DFT results

According to r²SCAN, the (11-20) surface plane of hexagonal CaScB$_{4}$ (space group P6/mmm, no. 191) (7.9 Å thick film) has a vacuum work function of 3.31 eV.